Computed values

r2SCAN gives a neutral Al vacancy (next to 9 Al and 5 Co) in Co2Al3 in I4/mmm (25-atom cell) an average outward relaxation of the first-neighbor shell around the defect of -0.027 Å and a maximum change in position of a host atom of 0.142 Å. HSE06 predicts that tetragonal Mn₄Co₃Ni(100) in I4/mmm, no. 139 (6.0 Å slab) has a net magnetic moment μ of 2.73 μB/atom. HSE06 predicts that tetragonal Rh₅CuAl₄ in P4/mmm, no. 123 (remark: doubtful: it includes the strain energy of another functional's geometry) has a formation energy of -1.12 eV/atom. r²SCAN+rVV10 gives Al substituting for In (site 2 of 5) in In5GaP3As3 in Pm (1 in 10) a calculated widest DOS gap near the Fermi level E_F of 0.718 eV and a calculated E_LUMO − E_HOMO of 0.718 eV. r2SCAN predicts that a neutral As vacancy defect (site 1 of 3) in rhombohedral Ga₄BAs₃Sb₂ in R3m, no. 160 (40-atom cell, chemical potentials of the pure elements) (remark: doubtful) has a ΔE_f of 2.37 eV. r2SCAN gives Ge-site Na in tetragonal Hf₃Ge₂ in P4/mbm, no. 127 (sublattice concentration 1/12) a substitution energy E_sub of 4.78 eV. PBEsol gives tetragonal Ti₃RuPd₄(110) in P4/mmm, no. 123 (4.5 Å slab) a vacuum work function of 4.43 eV. r2SCAN predicts that cubic Ra₂YMoO₆(110) in Fm-3m, no. 225 (6.0 Å slab) has a vacuum work function of 3.12 eV.